Within HSE12s, the point defect Ti_Ta (next to 8 Ta) in PtTa8 (Fmmm, #69) (1 in every 32 substituted) is found to have a density of states within about 0.4 eV of the Fermi level of 0.744 states/eV per atom.